Simulation summary

Compound & Case & Theory & Remark & Segregation energy from the fifth atomic layer to the top atomic layer (negative if favourable) [eV] & Segregation energy from the fifth atomic layer to the second atomic layer (negative if favourable) [eV] & Segregation energy from the fifth atomic layer to the third atomic layer (negative if favourable) [eV] & Segregation energy from the fifth atomic layer to the fourth atomic layer (negative if favourable) [eV] \\
\hline
bare GaN(11-20) & neutral Sc atom on Ga's site, surface cell area 1.14 nm² & RPBE//r2SCAN+rVV10 & r2SCAN+rVV10 missed its lab check & -0.63 & -0.07 & -0.03 & 0.02 \\